DFT results

hybrid DFT (HSE06) predicts that an AgBSe₂(110) slab (I4̄2d) (8.0 Å slab) has a CBM depth below vacuum of 3.35 eV.